DFT results

AlCl2 on the Al-terminated (001) surface of θ-phase CuAl2 | rev-vdW-DF2 | shortest adsorbate-surface Al-Al bond length 2.59 angstrom | shortest adsorbate-to-substrate Cl–Al bond distance 2.40 angstrom | length of the longest Al-Cl bond within the adsorbed species 2.32 angstrom
Al(N(CH3)2)I2* on Al/Sc-terminated Al3Sc(111) | rev-vdW-DF2 | shortest adsorbate-surface Al-Al bond length 2.70 angstrom | shortest adsorbate-to-substrate Al–Sc bond distance 2.92 angstrom | shortest adsorbate-to-substrate N–Sc bond distance 2.50 angstrom | shortest adsorbate-to-substrate I–Sc bond distance 3.17 angstrom | Al–N bond length in the adsorbate 1.88 angstrom | C–N bond length in the adsorbate 1.48 angstrom
AlHCp adsorbed on Al-terminated Al3Ta(110) | rev-vdW-DF2 | shortest adsorbate-surface Al-Al bond length 2.59 angstrom | shortest adsorbate-to-substrate Al–Ta bond distance 2.61 angstrom | shortest adsorbate-to-substrate H–Al bond distance 1.80 angstrom | length of the longest Al-C bond within the adsorbed species 2.48 angstrom | maximum C-C bond length within the adsorbate 1.45 angstrom | Al–H bond length in the adsorbate 1.77 angstrom
Al(CH3CH(CH2)CH3) adsorbed on Al-terminated RuAl(100) | rev-vdW-DF2 | shortest adsorbate-surface Al-Al bond length 2.65 angstrom | shortest adsorbate-to-substrate Al–Ru bond distance 3.12 angstrom | shortest adsorbate-to-substrate C–Al bond distance 2.37 angstrom | Al–C bond length in the adsorbate 2.15 angstrom | maximum C-C bond length within the adsorbate 1.54 angstrom